Relaxed structures from a DFT study of interstitial H near the interface of Al2O3 on As-terminated GaAs(001)

They can include metastable forms and reference structures, such as a clean host or a free molecule. Learned potentials proposed many of the starting structures, and made any amorphous part.

A periodic cell (Al56As56Ga48H5O78, charge +1), relaxed in r2SCAN:
243
Lattice="11.3358 0 0 0 11.3358 0 -0.0883 -0.3394 31.3893" pbc="T T T"
As 9.585 3.398 0.236
As 3.664 3.517 0.32
As 1.153 6.571 0.307
As 0.857 0.414 0.436
As 7.448 7.203 0.353
H 0.087 5.511 0.532
As 10.314 10.036 0.558
As 4.84 10.146 0.766
As 6.559 0.574 0.934
Ga 8.527 5.268 1.515
Ga 2.716 5.268 1.74
Ga 11.178 2.482 1.778
Ga 5.409 2.655 1.804
Ga 0.021 8.085 1.851
Ga 5.863 8.155 1.917
Ga 2.747 11.014 1.933
Ga 8.567 10.926 2.103
As 7.06 3.946 3.086
As 4.218 6.731 3.103
As 1.327 3.859 3.212
As 9.829 6.686 3.156
As 4.116 1.166 3.316
As 1.429 9.481 3.291
As 9.913 1.118 3.373
As 7.128 9.524 3.467
Ga 5.631 5.322 4.558
Ga 11.255 5.293 4.608
Ga 2.714 2.537 4.737
Ga 8.401 2.547 4.654
Ga 2.847 8.061 4.668
Ga -0.005 10.947 4.7
Ga 5.596 11.026 4.694
Ga 8.532 8.044 4.757
As 4.218 3.941 6.047
As 1.377 6.674 6.043
As 1.367 1.048 6.117
As 7.032 1.096 6.075
As 9.847 3.918 6.072
As 7.02 6.677 6.081
As 9.922 9.53 6.103
As 4.203 9.553 6.066
Ga 5.61 2.51 7.479
Ga 11.26 2.471 7.49
Ga 2.796 5.309 7.5
Ga 8.441 5.297 7.517
Ga 0.001 8.11 7.489
Ga 5.631 8.147 7.481
Ga 2.798 10.965 7.516
Ga 8.467 10.976 7.474
As 4.223 1.073 8.891
As 9.865 1.052 8.908
As 1.367 3.876 8.892
As 7.027 3.886 8.917
As 4.208 6.745 8.899
As 9.883 6.725 8.887
As 1.385 9.53 8.906
As 7.052 9.56 8.889
Ga 2.794 2.47 10.317
Ga 8.445 2.469 10.326
Ga 5.63 5.336 10.313
Ga 11.279 5.296 10.303
Ga 2.796 8.14 10.341
Ga 8.469 8.136 10.309
Ga 11.284 10.936 10.305
Ga 5.653 11.005 10.306
As 1.376 1.015 11.687
As 4.215 3.927 11.707
As 9.825 3.928 11.721
As 1.369 6.689 11.722
As 7.067 6.721 11.742
As 9.855 9.541 11.742
As 4.224 9.594 11.7
As 7.071 1.051 11.76
Ga 11.238 2.433 13.014
Ga 5.674 2.553 13.105
Ga 11.248 8.066 13.117
Ga 5.664 8.201 13.084
Ga 2.82 10.988 13.15
Ga 2.786 5.295 13.166
Ga 8.435 5.312 13.248
Ga 8.477 10.961 13.215
As 1.345 3.75 14.434
As 9.938 1.077 14.536
As 4.248 1.177 14.482
As 4.27 6.795 14.501
As 1.366 9.474 14.463
As 7.022 9.524 14.61
As 7.022 3.87 14.685
As 9.899 6.705 14.667
Ga 11.219 5.012 15.907
Ga 2.812 8.158 15.923
Ga 0.094 10.961 15.894
Ga 5.652 11.12 15.895
Ga 2.788 2.482 15.985
Ga 5.471 5.29 16.014
Ga 8.525 2.412 16.078
Ga 8.526 8.204 16.104
As 1.908 6.037 17.017
As 9.546 10.142 17.114
As 3.691 10.188 17.132
As 1.837 0.597 17.386
As 3.694 4.321 17.435
As 7.033 1.005 17.541
As 10.12 3.56 17.501
As 7.045 6.67 17.471
H 5.935 2.091 17.725
H 1.404 6.24 18.437
Al 8.697 5.201 18.555
Al 10.047 9.852 19.368
Al 4.263 10.27 19.462
O 9.754 6.113 19.634
Al 6.412 7.401 19.676
O 10.912 8.338 19.911
O 5.097 8.746 19.98
O 5.312 0.301 20.071
O 8.194 4.354 20.138
O 8.432 10.154 20.109
O 2.599 10.305 20.138
Al 7.275 0.141 20.246
O 2.744 2.004 20.217
O 2.262 7.504 20.188
Al 1.502 0.572 20.339
Al 1.212 9.077 20.33
O 5.496 3.27 20.415
O 5.147 6.27 20.414
O 0.081 10.654 20.364
Al 4.458 1.816 20.535
O 8.25 1.62 20.564
O 0.278 1.963 20.602
O 0.376 4.639 20.59
Al 1.577 5.917 20.722
Al 3.967 7.569 20.657
O 7.757 7.757 20.747
Al 7.256 3.093 20.816
O 2.868 4.687 20.766
Al 1.556 3.277 20.887
Al 9.905 4.763 20.874
Al 9.601 7.427 20.851
Al 4.612 4.722 21.111
Al 9.989 1.67 21.261
Al 7.889 9.245 21.823
O 9.711 3.285 22.048
O 9.746 6.072 22.112
O 9.617 8.882 22.114
O 1.083 9.051 22.109
O 7.193 10.918 22.091
O 1.837 0.593 22.21
O 4.426 1.717 22.314
Al 10.944 10.101 22.309
O 10.125 0.368 22.431
O 3.798 7.72 22.397
O 1.4 6.362 22.46
O 7.018 2.968 22.605
O 1.533 3.449 22.847
O 4.864 4.589 22.84
Al 3.46 0.373 22.964
Al 2.101 7.926 22.95
O 4.207 10.231 22.957
O 6.722 8.502 23.16
Al 4.981 8.778 23.239
Al 5.444 2.639 23.43
Al 8.594 3.097 23.41
Al 1.417 1.783 23.465
Al 1.364 5.064 23.649
Al 7.506 0.247 23.708
Al 9.562 5.977 23.825
O 11.194 10.288 24.121
O 8.659 1.556 24.175
Al 10.053 0.384 24.404
O 6.024 0.981 24.358
O 2.781 1.111 24.442
O 0.013 1.698 24.443
O 8.556 4.545 24.387
O 8.771 7.386 24.48
O 8.646 10.43 24.529
Al 4.626 5.102 24.573
O 11.144 5.456 24.552
O 2.771 5.562 24.648
O 2.077 8.464 24.616
Al 6.771 7.659 24.82
O 4.858 3.348 24.92
O 4.937 8.188 24.911
O 6.323 5.921 25.063
Al 9.123 8.917 25.321
Al 0.79 9.503 25.326
Al 3.495 8.983 25.753
Al 7.57 4.898 25.871
O 4.275 10.569 25.917
Al 5.624 0.359 25.976
Al 2.871 0.503 26.119
Al 0.035 1.97 26.175
Al 10.833 5.079 26.315
O 7.588 8.532 26.269
O 10.734 8.796 26.256
O 1.922 10.316 26.34
Al 2.703 6.022 26.424
O 10.348 0.566 26.493
O 10.692 3.439 26.604
O 4.176 5.068 26.593
Al 4.679 3.343 26.676
O 9.061 5.581 26.733
O 4.447 1.493 26.812
O 1.708 1.814 26.763
O 6.989 0.088 26.932
O 6.542 3.802 26.919
O 3.135 7.697 26.944
O 1.057 5.644 27
Al 7.752 8.425 28.002
Al 11.114 8.831 28.05
H 5.074 5.255 28.155
Al 10.346 0.506 28.266
O 3.674 3.126 28.369
Al 1.74 2.343 28.477
Al 8.861 5.586 28.527
O 7.455 6.772 28.541
Al 6.932 0.135 28.647
O 9.441 8.676 28.604
Al 4.406 1.373 28.729
Al 6.715 3.555 28.689
O 0.969 7.708 28.656
Al 2.914 7.786 28.728
O 0.179 10.476 28.66
O 11.251 1.951 28.829
Al 0.968 5.868 28.894
O 5.122 -0.253 28.981
O 6.15 1.94 28.995
O 10.568 5.302 28.981
O 2.82 5.993 29.008
O 8.824 0.138 29.097
O 2.641 0.894 29.07
O 8.216 4.14 29.146
O 5.402 5.012 29.072
O 7.178 9.599 29.224
O 1.374 3.925 29.322
O 4.816 7.854 29.261
O 2.883 9.465 29.4
Al 3.376 4.404 29.645
Al 1.707 10.795 29.609
Al 10.859 3.566 29.677
Al 6.074 6.649 29.743
Al 4.684 9.584 29.771
Al 8.872 9.849 29.906
H 6.831 0.419 30.862

A periodic cell (Al56As56Ga48H5O78, charge +1), relaxed in r2SCAN:
243
Lattice="11.3358 0 0 0 11.3358 0 -0.0883 -0.3394 31.3893" pbc="T T T"
As 9.616 3.469 0.041
As 3.655 3.498 0.253
As 1.112 6.513 0.259
As 7.568 7.323 0.315
As 0.876 0.406 0.386
H 0.047 5.46 0.509
As 10.337 10.021 0.553
As 4.863 10.156 0.735
As 6.579 0.584 0.917
Ga 8.587 5.281 1.416
Ga 11.158 2.523 1.627
Ga 2.711 5.259 1.683
Ga 5.401 2.667 1.767
Ga 0.045 8.067 1.814
Ga 5.902 8.183 1.882
Ga 2.764 11.019 1.895
Ga 8.588 10.935 2.088
As 7.081 3.974 3.01
As 4.242 6.733 3.038
As 1.322 3.847 3.148
As 9.851 6.679 3.126
As 4.132 1.165 3.289
As 9.943 1.163 3.298
As 1.449 9.481 3.251
As 7.15 9.537 3.456
Ga 5.652 5.329 4.506
Ga 8.418 2.571 4.591
Ga 11.282 5.293 4.569
Ga 2.875 8.066 4.622
Ga 0.009 10.97 4.641
Ga 2.717 2.543 4.691
Ga 8.554 8.042 4.727
Ga 5.612 11.036 4.676
As 7.056 1.118 6.036
As 9.862 3.925 6.037
As 4.23 3.951 6.003
As 1.402 6.682 6.007
As 4.219 9.556 6.042
As 1.378 1.054 6.085
As 7.032 6.681 6.051
As 9.942 9.547 6.061
Ga 5.624 2.523 7.443
Ga 8.483 10.989 7.44
Ga 11.271 2.477 7.461
Ga 2.814 5.316 7.47
Ga 8.456 5.303 7.488
Ga 0.021 8.123 7.452
Ga 5.647 8.152 7.457
Ga 2.809 10.972 7.487
As 4.236 1.083 8.865
As 9.877 1.06 8.889
As 1.38 3.885 8.867
As 7.039 3.895 8.895
As 9.899 6.737 8.859
As 4.222 6.75 8.881
As 1.398 9.538 8.887
As 7.067 9.572 8.864
Ga 2.805 2.478 10.296
Ga 8.455 2.477 10.309
Ga 5.643 5.342 10.299
Ga 11.291 5.305 10.281
Ga 2.809 8.146 10.324
Ga 8.484 8.146 10.287
Ga 11.295 10.944 10.289
Ga 5.665 11.014 10.286
As 1.387 1.025 11.677
As 4.224 3.932 11.699
As 9.838 3.935 11.71
As 1.379 6.697 11.712
As 7.081 6.73 11.729
As 4.237 9.603 11.689
As 9.864 9.551 11.733
As 7.079 1.06 11.751
Ga 11.248 2.44 13.012
Ga 5.681 2.558 13.104
Ga 11.256 8.075 13.109
Ga 5.677 8.209 13.076
Ga 2.829 10.996 13.141
Ga 2.793 5.3 13.16
Ga 8.445 5.319 13.241
Ga 8.485 10.971 13.21
As 1.35 3.759 14.442
As 9.944 1.085 14.544
As 4.255 1.181 14.489
As 4.28 6.802 14.497
As 1.371 9.485 14.46
As 7.029 9.533 14.614
As 7.03 3.878 14.687
As 9.905 6.716 14.668
Ga 11.221 5.024 15.916
Ga 2.816 8.162 15.916
Ga 0.101 10.968 15.902
Ga 5.652 11.118 15.907
Ga 2.793 2.487 15.994
Ga 5.48 5.302 16.018
Ga 8.531 2.424 16.089
Ga 8.534 8.215 16.111
As 1.915 6.05 17.026
As 9.566 10.139 17.142
As 3.686 10.186 17.15
As 1.839 0.603 17.404
As 3.702 4.333 17.443
As 10.115 3.583 17.52
As 7.045 6.688 17.493
As 7.032 1.007 17.555
H 5.932 2.088 17.74
H 1.431 6.274 18.449
Al 8.687 5.213 18.59
Al 10.034 9.843 19.404
Al 4.233 10.26 19.485
O 9.729 6.118 19.692
Al 6.402 7.41 19.701
O 10.899 8.334 19.966
O 5.072 8.745 20.027
O 5.294 0.28 20.097
O 8.411 10.146 20.133
Al 7.261 0.142 20.242
O 8.17 4.354 20.172
O 2.575 10.311 20.189
O 2.724 1.988 20.273
O 2.234 7.501 20.254
Al 1.471 0.573 20.387
O 5.48 3.227 20.401
O 5.125 6.264 20.409
Al 1.188 9.08 20.392
O 0.054 10.657 20.42
O 8.249 1.61 20.573
Al 4.438 1.783 20.572
O 0.254 1.967 20.607
O 0.35 4.639 20.639
Al 3.949 7.557 20.695
Al 7.239 3.073 20.824
O 2.837 4.679 20.782
Al 1.549 5.913 20.782
O 7.74 7.756 20.792
Al 1.529 3.27 20.925
Al 9.881 4.766 20.921
Al 9.587 7.429 20.915
Al 4.593 4.692 21.037
Al 9.979 1.666 21.282
Al 7.872 9.264 21.841
O 9.692 3.276 22.069
O 7.181 10.938 22.116
O 9.757 6.069 22.175
O 9.599 8.911 22.156
O 1.062 9.059 22.174
O 1.756 0.616 22.281
O 4.399 1.688 22.353
O 3.784 7.705 22.442
Al 10.928 10.132 22.375
O 10.136 0.413 22.505
O 1.38 6.351 22.53
O 6.992 2.914 22.614
O 4.875 4.556 22.76
O 1.495 3.443 22.89
Al 3.38 0.389 23.013
Al 2.081 7.925 22.999
O 4.083 10.222 23.048
O 6.681 8.54 23.168
Al 4.941 8.806 23.27
Al 8.568 3.071 23.414
Al 5.434 2.586 23.471
Al 1.337 1.799 23.562
Al 7.508 0.249 23.737
Al 1.328 5.041 23.709
Al 9.558 5.951 23.895
O 8.634 1.563 24.24
O 11.193 10.319 24.19
O 6.016 0.989 24.396
O 8.5 4.527 24.36
Al 4.656 5.124 24.408
Al 10.041 0.412 24.525
O 2.742 1.146 24.495
O 8.744 7.394 24.462
O -0.039 1.803 24.603
O 2.827 5.522 24.641
O 8.64 10.43 24.558
O 11.121 5.381 24.659
O 2.04 8.394 24.693
Al 6.757 7.688 24.806
O 4.847 3.419 24.937
O 4.917 8.216 24.94
O 6.272 5.939 25.007
Al 9.118 8.905 25.331
Al 0.771 9.488 25.384
Al 7.524 4.909 25.822
Al 3.479 9.031 25.799
Al 5.634 0.361 26.02
O 4.277 10.598 25.973
Al 2.861 0.545 26.174
Al 2.672 6.135 26.337
O 7.565 8.538 26.256
O 10.723 8.743 26.294
O 1.942 10.319 26.338
Al -0.029 1.988 26.378
O 10.3 0.516 26.503
Al 10.821 5.131 26.502
O 4.212 5.191 26.636
O 8.988 5.64 26.606
Al 4.743 3.346 26.717
O 4.472 1.523 26.823
O 1.699 1.858 26.82
O 7.014 0.074 26.949
O 6.526 3.872 26.938
O 10.615 3.471 26.957
O 1.147 5.623 26.96
O 3.192 7.709 26.981
H 4.806 5.669 27.231
Al 7.703 8.431 27.985
Al 11.112 8.694 28.117
Al 10.324 0.314 28.276
O 3.799 3.198 28.375
Al 8.832 5.695 28.391
O 7.4 6.759 28.47
Al 1.67 2.341 28.57
O 10.556 5.531 28.638
O 9.398 8.611 28.621
O 0.211 10.352 28.647
Al 6.95 0.158 28.667
O 11.188 1.777 28.733
Al 6.806 3.603 28.734
O 1.049 7.633 28.678
Al 4.442 1.425 28.763
Al 2.96 7.732 28.786
O 8.47 4.057 28.86
Al 1.051 5.752 28.937
O 5.144 -0.208 28.996
O 6.238 1.963 28.977
O 8.805 0.01 29.127
O 2.661 0.912 29.062
Al 10.531 3.548 29.084
O 1.065 3.902 29.135
O 2.921 5.914 29.084
O 7.091 9.544 29.23
O 5.644 4.915 29.342
O 4.847 7.803 29.281
O 2.955 9.452 29.375
Al 1.755 10.759 29.576
Al 3.897 4.492 29.657
Al 4.78 9.568 29.737
Al 6.121 6.607 29.773
Al 8.787 9.724 29.984
H 6.865 0.422 30.847

A periodic cell (Al56As56Ga48H5O78, charge +1), relaxed in r2SCAN:
243
Lattice="11.3358 0 0 0 11.3358 0 -0.0883 -0.3394 31.3893" pbc="T T T"
As 3.658 3.519 0.312
As 9.545 3.462 0.254
As 1.132 6.534 0.308
As 7.579 7.389 0.332
As 0.86 0.414 0.399
H 0.064 5.486 0.568
As 10.319 10.028 0.562
As 4.849 10.172 0.732
As 6.57 0.597 0.928
Ga 8.572 5.359 1.516
Ga 11.165 2.527 1.75
Ga 2.71 5.286 1.743
Ga 5.409 2.685 1.813
Ga 0.047 8.092 1.843
Ga 5.894 8.216 1.897
Ga 2.759 11.037 1.907
Ga 8.581 10.943 2.1
As 7.069 4.004 3.063
As 4.252 6.755 3.073
As 1.335 3.867 3.209
As 9.861 6.722 3.183
As 4.13 1.175 3.312
As 1.449 9.504 3.275
As 9.93 1.145 3.355
As 7.142 9.558 3.478
Ga 8.414 2.588 4.625
Ga 5.641 5.346 4.553
Ga 11.279 5.311 4.615
Ga 2.876 8.087 4.644
Ga 2.724 2.546 4.732
Ga 0.01 10.968 4.685
Ga 5.607 11.05 4.701
Ga 8.542 8.072 4.765
As 4.226 3.962 6.039
As 1.406 6.7 6.034
As 1.377 1.061 6.115
As 7.05 1.132 6.061
As 9.86 3.936 6.067
As 7.029 6.697 6.081
As 4.218 9.571 6.066
As 9.938 9.557 6.099
Ga 5.623 2.534 7.471
Ga 11.271 2.487 7.486
Ga 2.809 5.328 7.497
Ga 8.453 5.315 7.513
Ga 0.019 8.131 7.48
Ga 5.643 8.165 7.483
Ga 2.809 10.98 7.514
Ga 8.479 11.005 7.466
As 4.236 1.091 8.884
As 9.876 1.071 8.909
As 1.378 3.894 8.887
As 7.039 3.904 8.915
As 9.898 6.744 8.88
As 4.221 6.761 8.901
As 1.397 9.546 8.907
As 7.066 9.582 8.883
Ga 2.805 2.485 10.312
Ga 8.454 2.486 10.326
Ga 11.289 5.311 10.3
Ga 5.642 5.351 10.314
Ga 2.807 8.153 10.342
Ga 8.482 8.153 10.303
Ga 5.664 11.021 10.302
Ga 11.293 10.95 10.304
As 1.387 1.029 11.685
As 4.226 3.939 11.707
As 9.836 3.943 11.722
As 1.378 6.701 11.722
As 7.08 6.737 11.74
As 4.236 9.608 11.699
As 9.864 9.555 11.741
As 7.08 1.065 11.76
Ga 11.247 2.444 13.015
Ga 5.681 2.562 13.107
Ga 11.255 8.077 13.117
Ga 5.674 8.213 13.085
Ga 2.829 11 13.148
Ga 2.794 5.304 13.165
Ga 8.443 5.325 13.249
Ga 8.485 10.972 13.215
As 1.356 3.76 14.435
As 9.946 1.084 14.538
As 4.256 1.185 14.486
As 4.277 6.804 14.501
As 1.374 9.484 14.461
As 7.03 9.535 14.614
As 7.029 3.88 14.686
As 9.905 6.718 14.671
Ga 11.226 5.022 15.904
Ga 2.818 8.166 15.923
Ga 0.105 10.969 15.896
Ga 5.654 11.123 15.901
Ga 2.793 2.486 15.99
Ga 5.477 5.299 16.015
Ga 8.532 2.42 16.078
Ga 8.533 8.217 16.113
As 1.913 6.044 17.022
As 9.564 10.146 17.128
As 3.693 10.19 17.14
As 1.843 0.602 17.393
As 3.7 4.328 17.438
As 7.035 1.01 17.544
As 10.129 3.569 17.497
As 7.043 6.679 17.479
H 5.936 2.094 17.729
H 1.409 6.244 18.444
Al 8.7 5.205 18.549
Al 10.05 9.839 19.385
Al 4.25 10.256 19.474
O 9.745 6.111 19.642
Al 6.401 7.389 19.692
O 10.916 8.326 19.935
O 5.086 8.736 20.004
O 5.307 0.282 20.077
O 8.194 4.338 20.121
O 8.424 10.131 20.109
Al 7.274 0.124 20.236
O 2.732 1.985 20.247
O 2.262 7.508 20.2
O 2.592 10.31 20.171
Al 1.495 0.56 20.391
O 5.483 3.24 20.401
O 5.136 6.256 20.434
Al 1.21 9.072 20.365
O 0.074 10.645 20.395
O 8.264 1.596 20.546
Al 4.445 1.786 20.549
O 0.271 1.948 20.61
O 0.362 4.627 20.583
Al 1.555 5.918 20.704
Al 3.96 7.558 20.689
Al 7.255 3.066 20.773
O 2.845 4.68 20.764
O 7.747 7.739 20.764
Al 1.539 3.268 20.893
Al 9.896 4.751 20.874
Al 9.594 7.416 20.868
Al 4.591 4.693 21.087
Al 9.987 1.65 21.268
Al 7.873 9.237 21.824
O 9.711 3.267 22.046
O 9.745 6.054 22.118
O 9.602 8.878 22.121
O 1.078 9.053 22.145
O 7.183 10.914 22.085
O 1.806 0.606 22.276
O 4.411 1.703 22.329
Al 10.93 10.086 22.342
O 1.359 6.374 22.438
O 3.786 7.727 22.427
O 10.137 0.367 22.466
O 7.029 2.939 22.555
O 4.826 4.519 22.82
O 1.495 3.445 22.853
Al 3.426 0.411 23.041
Al 2.086 7.913 22.988
O 4.117 10.242 23.051
O 6.685 8.52 23.154
Al 4.948 8.811 23.267
Al 5.473 2.642 23.382
Al 8.582 3.078 23.395
Al 1.358 1.801 23.515
Al 1.346 5.072 23.621
Al 7.473 0.222 23.717
Al 9.561 5.964 23.833
O 8.622 1.542 24.18
O 11.137 10.24 24.169
Al 10.012 0.364 24.437
O 5.981 0.933 24.352
O 8.538 4.534 24.357
O 8.767 7.391 24.448
O 2.743 1.187 24.515
O -0.031 1.7 24.521
Al 4.634 5.075 24.548
O 8.612 10.412 24.533
O 11.145 5.422 24.561
O 2.776 5.611 24.553
O 2.053 8.445 24.663
Al 6.752 7.689 24.81
O 5.153 3.372 24.919
O 6.311 5.954 25.032
O 4.936 8.262 24.951
Al 9.137 8.901 25.31
Al 0.757 9.473 25.375
Al 7.577 4.943 25.832
Al 3.474 9.013 25.801
Al 5.578 0.401 25.995
O 4.218 10.629 26.021
Al 2.797 0.545 26.189
O 7.589 8.532 26.25
Al 11.26 1.951 26.262
Al 10.869 5.071 26.337
Al 2.718 6.026 26.339
O 10.719 8.738 26.307
O 4.119 4.979 26.449
O 1.883 10.329 26.353
O 10.26 0.5 26.496
O 9.087 5.64 26.637
Al 4.924 3.418 26.657
O 10.618 3.443 26.72
O 6.951 0.127 26.944
O 4.43 1.604 26.853
O 1.589 1.79 26.916
O 6.65 3.91 27.012
O 1.128 5.579 26.982
O 3.162 7.662 26.958
H 3.043 3.556 27.978
Al 7.722 8.389 27.97
Al 11.107 8.704 28.122
Al 10.219 0.305 28.265
O 3.871 3.328 28.437
Al 8.893 5.644 28.409
O 7.46 6.717 28.481
O 9.392 8.621 28.637
Al 6.899 0.138 28.657
Al 1.335 2.161 28.681
O 1.024 7.609 28.684
O 0.177 10.382 28.664
Al 4.399 1.401 28.763
Al 6.84 3.604 28.802
Al 2.949 7.696 28.757
O 10.929 1.805 28.863
O 8.522 4.008 28.948
O 10.549 5.456 28.904
Al 1.028 5.704 28.935
O 5.105 -0.218 29.007
O 6.16 1.992 28.999
O 8.717 -0.029 29.138
O 2.602 0.935 29.109
O 2.9 5.881 29.112
O 1.047 3.813 29.191
O 7.031 9.489 29.202
O 4.835 7.764 29.298
Al 10.431 3.594 29.427
O 2.95 9.425 29.358
O 5.715 4.902 29.478
Al 1.742 10.71 29.599
Al 4.787 9.53 29.729
Al 3.971 4.606 29.819
Al 6.167 6.621 29.762
Al 8.723 9.68 30.008
H 6.842 0.446 30.855

A periodic cell (Al56As56Ga48H5O78, charge -1), relaxed in r2SCAN:
243
Lattice="11.3358 0 0 0 11.3358 0 -0.0883 -0.3394 31.3893" pbc="T T T"
As 9.634 3.385 0.071
As 0.876 0.332 0.321
As 3.649 3.464 0.322
As 7.513 7.209 0.346
As 1.096 6.429 0.503
As 10.319 9.978 0.539
H 0.022 5.38 0.73
As 4.855 10.089 0.721
As 6.565 0.531 0.917
Ga 8.559 5.191 1.404
Ga 11.16 2.441 1.638
Ga 5.39 2.604 1.789
Ga 2.765 5.166 1.802
Ga 5.894 8.119 1.887
Ga 11.305 8.08 1.888
Ga 2.749 10.97 1.855
Ga 8.572 10.893 2.073
As 7.07 3.913 3.043
As 4.245 6.702 3.105
As 1.306 3.775 3.206
As 9.806 6.625 3.156
As 4.111 1.1 3.298
As 9.935 1.097 3.317
As 1.442 9.462 3.275
As 7.138 9.493 3.458
Ga 5.657 5.28 4.535
Ga 8.415 2.52 4.599
Ga 11.267 5.257 4.584
Ga 2.858 8.037 4.647
Ga 2.714 2.48 4.716
Ga 8.531 8.005 4.743
Ga 0 10.931 4.666
Ga 5.602 10.991 4.675
As 7.045 1.077 6.046
As 4.221 3.907 6.023
As 1.386 6.649 6.026
As 1.367 1.013 6.117
As 9.849 3.887 6.054
As 7.021 6.647 6.081
As 4.211 9.526 6.062
As 9.929 9.508 6.08
Ga 8.475 10.96 7.447
Ga 5.623 2.491 7.453
Ga 11.265 2.452 7.474
Ga 2.808 5.286 7.477
Ga 8.454 5.272 7.502
Ga 0.012 8.094 7.466
Ga 5.637 8.124 7.473
Ga 2.806 10.941 7.507
As 9.866 1.037 8.898
As 4.232 1.061 8.877
As 1.372 3.865 8.878
As 7.032 3.87 8.907
As 4.211 6.727 8.893
As 9.893 6.713 8.872
As 1.389 9.513 8.902
As 7.06 9.55 8.875
Ga 2.804 2.465 10.302
Ga 8.453 2.461 10.319
Ga 5.64 5.326 10.304
Ga 11.29 5.29 10.293
Ga 2.805 8.129 10.336
Ga 8.483 8.131 10.293
Ga 11.29 10.93 10.295
Ga 5.664 10.999 10.294
As 1.381 1.017 11.675
As 4.22 3.925 11.701
As 9.831 3.929 11.715
As 1.373 6.686 11.72
As 7.079 6.722 11.727
As 9.86 9.54 11.736
As 4.234 9.592 11.691
As 7.077 1.049 11.756
Ga 11.25 2.44 13.012
Ga 5.681 2.556 13.105
Ga 11.254 8.072 13.118
Ga 5.685 8.207 13.078
Ga 2.827 10.995 13.137
Ga 2.798 5.301 13.166
Ga 8.443 5.322 13.245
Ga 8.486 10.966 13.216
As 1.348 3.768 14.434
As 9.946 1.087 14.534
As 4.246 1.186 14.474
As 4.286 6.811 14.49
As 1.375 9.487 14.453
As 7.028 9.537 14.615
As 7.025 3.889 14.678
As 9.895 6.725 14.671
Ga 11.226 5.04 15.913
Ga 2.826 8.176 15.914
Ga 0.111 10.978 15.895
Ga 5.645 11.133 15.898
Ga 2.791 2.499 15.986
Ga 5.481 5.316 16.024
Ga 8.526 2.431 16.073
Ga 8.531 8.232 16.133
As 1.912 6.085 17.006
As 9.578 10.162 17.136
As 3.689 10.206 17.155
As 1.846 0.624 17.384
As 3.688 4.356 17.435
As 7.02 1.036 17.517
As 10.113 3.593 17.495
As 7.035 6.703 17.493
H 5.925 2.127 17.668
H 1.472 6.366 18.417
Al 8.698 5.233 18.574
Al 10.044 9.906 19.418
Al 4.224 10.293 19.511
O 9.752 6.15 19.64
Al 6.37 7.433 19.708
O 10.89 8.389 19.943
O 5.037 8.753 19.99
O 5.306 0.316 20.078
O 8.177 4.382 20.128
O 8.408 10.175 20.09
O 2.561 10.345 20.192
Al 7.275 0.162 20.282
O 2.725 2.032 20.279
O 2.197 7.487 20.298
O 5.492 3.261 20.374
O 5.117 6.29 20.436
Al 1.18 9.098 20.429
O 0.061 10.709 20.434
Al 1.476 0.628 20.46
O 8.279 1.636 20.482
Al 4.442 1.824 20.571
O 0.27 2.027 20.635
O 0.365 4.687 20.696
Al 3.921 7.578 20.714
Al 7.261 3.086 20.778
O 7.726 7.807 20.754
O 2.865 4.72 20.891
Al 9.887 4.814 20.915
Al 9.571 7.474 20.865
Al 1.548 3.32 21.047
Al 1.557 5.933 20.991
Al 4.63 4.714 21.114
Al 9.982 1.717 21.269
Al 7.861 9.275 21.865
O 9.674 3.321 22.042
O 9.619 6.13 22.102
O 9.598 8.958 22.136
O 7.213 10.969 22.097
O 1.048 9.085 22.196
O 1.767 0.708 22.316
O 4.399 1.74 22.338
O 3.761 7.803 22.432
Al 10.922 10.194 22.393
O 10.091 0.466 22.48
O 7.048 2.816 22.538
O 1.314 6.398 22.681
O 5.034 4.511 22.791
O 4.16 10.313 22.936
Al 3.4 0.446 23.034
O 1.541 3.536 23.002
Al 2.077 7.95 23.069
O 6.664 8.569 23.152
Al 4.93 8.87 23.28
Al 5.488 2.625 23.412
Al 8.571 3.099 23.407
Al 1.368 1.889 23.641
Al 7.548 0.287 23.725
Al 9.385 5.992 23.815
Al 1.351 5.138 24.033
O -0.052 10.506 24.152
O 8.647 1.613 24.271
O 8.344 4.558 24.302
O 6.029 0.951 24.352
O 3.111 5.837 24.398
O 8.663 7.452 24.448
O 2.761 1.16 24.526
Al 4.738 5.093 24.495
O 10.877 5.386 24.475
O 8.676 10.467 24.537
Al 10.071 0.502 24.564
O -0.036 1.922 24.645
O 2.056 8.58 24.701
Al 6.732 7.707 24.828
O 4.988 3.35 24.913
O 4.936 8.304 24.954
O 6.281 5.979 25.059
Al 9.073 8.944 25.34
Al 0.775 9.656 25.392
Al 3.477 9.016 25.84
Al 7.471 4.876 25.86
Al 5.63 0.36 25.975
O 1.346 5.179 25.991
O 4.249 10.609 25.968
Al 2.868 0.575 26.21
Al 2.862 6.013 26.191
O 10.677 8.955 26.209
Al 10.862 5.252 26.296
O 7.55 8.542 26.294
Al -0.001 2.099 26.444
O 10.333 0.59 26.477
O 4.191 5.007 26.548
O 1.919 10.391 26.454
O 8.924 5.534 26.64
Al 4.747 3.369 26.694
O 4.492 1.521 26.831
O 1.74 1.912 26.823
O 7.005 0.049 26.908
O 10.691 3.618 27.038
O 6.553 3.769 26.963
H 10.962 6.786 26.968
O 3.13 7.625 26.953
Al 7.726 8.299 28.002
Al 11.104 8.395 27.95
Al 10.403 0.245 28.212
Al 8.899 5.58 28.414
O 3.734 3.072 28.484
O 7.443 6.647 28.532
Al 6.98 0.059 28.623
Al 1.802 2.36 28.572
O 9.43 8.469 28.592
O 0.179 10.178 28.6
Al 4.471 1.325 28.731
O 11.239 1.747 28.67
Al 6.84 3.495 28.724
O 1.078 7.463 28.755
Al 2.964 7.589 28.754
O 8.508 3.929 28.884
O 2.672 0.804 29.024
O 6.254 1.855 29.004
Al 10.569 3.529 29.037
O 10.537 5.447 29.04
O 5.166 11.015 28.972
O 8.869 -0.043 29.056
O 1.104 3.875 29.202
O 2.898 5.831 29.248
O 7.178 9.486 29.217
O 4.871 7.717 29.265
O 2.952 9.335 29.334
O 5.675 4.77 29.413
Al 0.994 5.717 29.436
Al 1.736 10.637 29.436
Al 3.923 4.413 29.672
Al 6.117 6.482 29.744
Al 4.747 9.472 29.709
Al 8.904 9.673 29.865
H 6.85 0.381 30.855
